Computed values

compound  symmetry  case  method  remark  result  observed
1T-SSeSn  -  atomically thin sheet, 2 layers  PBE+D3(BJ)  doubtful  E$_{vac}$ − E$_{VBM}$ 5.8 eV  -
beta-P$_4$Ru  -  neutral Ru$_{\mathrm{P}}$ center (site 1 of 6), 30-atom cell  HSE06@PBE  -  computed maximum gap around the Fermi energy 0.835 eV; computed energy separation between the highest filled and lowest empty states 0.835 eV; cell spin magnetic moment 0.996 μ_B; largest on-site spin moment 0.480 μ_B  undoped P4Ru (h, triclinic, P-1): band gap = 0.64 eV (powder, 400 to 550 K, thermal gap, twice the resistivity activation energy, resistivity vs temperature)
Ge3Si13  Cm  P substituting for Si (site 7 of 13), 7.69% P  PBE  -  computed energy separation between the highest filled and lowest empty states 0.000 eV  -
Se$_4$TiZr  P2/m  -  PBE+D3(BJ)  -  ΔH$_f$ -1.2 eV per atom  -
(1 0 0) rutile IrO$_2$ surface  -  11.2 Å film  PBE  -  WF 6.0 eV  -
(0 0 1) B1 InP surface  -  5.5 Å film  PBEsol  -  density of states N(E) averaged over approximately E$_F$ ± 0.2 eV 0.651 states/eV per atom  -
Na2Li2TaNb3O12  R3  -  LDA  doubtful: it includes the strain energy of another functional's geometry  ΔH$_f$ -3.0 eV per atom  -
CdInAlS4  R3m  sheet, 2 layers  r2SCAN+D3(BJ)  doubtful  electron affinity (EA) 3.9 eV  -